We ran PBEsol on r2SCAN+rVV10 geometries on a short-circuited Mo(110)/HfO2(001)/Mo(110) capacitor with a polar Pca2_1 film (8 cation planes thick, bcc Mo strained to fit the film, abrupt single-domain model, polarization counted from cubic fluorite, with 1 O added for each outermost cation at its top interface, polarized away from the top interface) (remark: not checked against measurements; an energy is sensitive to the k-mesh; includes any change in the interface's reconstruction) and found that its formation energy of the O-rich interface from the stoichiometric one, referenced to O2 at 0 K without correction is -3.77 eV per O added.
We ran LDA on r2SCAN+rVV10 geometries on a shorted capacitor of wurtzite Al0.67Sc0.33N (0001) between Ti-ended TiN(111) electrodes (8 cation planes thick, ordered alloy with zigzag chains of the rarer cation, rock-salt TiN strained to fit the film, single domain, with 1/3 O added for each outermost cation at its top interface, polarized toward the top interface) (remark: not checked against measurements; the electrode is strained by up to 5.6%; includes any change in the interface's reconstruction) and found that its formation energy of the O-rich interface from the stoichiometric one, referenced to O2 at 0 K without correction is -5.39 eV per O added.
When a zero-bias junction of FE HfO2(001) (Pca2_1) with Ti-terminated TiN(111) on both sides (8 cation planes thick, rock-salt TiN strained to fit the film, abrupt single-domain model, polarization counted from cubic fluorite, with 1/2 O added for each outermost cation at its top interface, polarized away from the top interface) is calculated with spin-polarized r2SCAN+rVV10 on geometries relaxed without spin (remark: not checked against measurements; includes any change in the interface's reconstruction), the formation energy of the O-rich interface from the stoichiometric one, referenced to O2 at 0 K without correction is -5.80 eV per O added.
We ran PBEsol with a finer k-mesh on r2SCAN+rVV10 geometries on a short-circuited Pt(111)/wurtzite AlN(0001)/Pt(111) capacitor (8 cation planes thick, fcc Pt strained to fit the film, single domain, with 1/3 O added for each outermost cation at its top interface, polarized toward the top interface) (remark: not checked against measurements; an electrode reconstructed; an interface reacted; an electrode reconstructed in the reference capacitor; includes any change in the interface's reconstruction) and found that its formation energy of the O-rich interface from the stoichiometric one, referenced to O2 at 0 K without correction is -1.52 eV per O added.
When a shorted capacitor of polar (Pca21) ZrO2 (001) between W(110) electrodes (8 cation planes thick, bcc W strained to fit the film, abrupt single-domain model, polarization counted from cubic fluorite, with 1/2 O added for each outermost cation at its top interface, polarized toward the top interface) is calculated with r2SCAN+rVV10 (remark: not checked against measurements; includes any change in the interface's reconstruction), the formation energy of the O-rich interface from the stoichiometric one, referenced to O2 at 0 K without correction is -4.32 eV per O added.
We ran r2SCAN+rVV10 on a RuAl(110)/Pca2_1-Hf0.5Zr0.5O2(001)/RuAl(110) heterostructure under short-circuit boundary conditions (thickness 8 cation planes, ordered alloy, CsCl-structured RuAl at the film's in-plane lattice, abrupt single-domain model, polarization from the cubic fluorite reference, 1/2 O per outermost cation added at the top interface, P pointing down, away from the top interface) (remark: not checked against measurements; includes any change in the interface's reconstruction) and found that its formation energy of the O-rich interface from the stoichiometric one, referenced to O2 at 0 K without correction is -3.66 eV per O added.